{"formula": "Fe5Ag3PtNi", "sg": "#25", "xc": "HSE06", "remark": "doubtful: it includes the strain energy of another functional's geometry", "formation energy referenced to the Pmmm phases of Fe5Pt4Ni and Fe5Ag4Ni [meV per atom]": -8.497}